Q: What does GGA-PBEsol give for Lu₂O₇Pb₂ (Fd3̄m, no. 227)?
A: The formation energy is -2.10 eV per atom.

Task: estimate the r2SCAN+rVV10 result for CaPd₂Y (P4/mmm, no. 123).
Answer: formation energy -0.80 eV per atom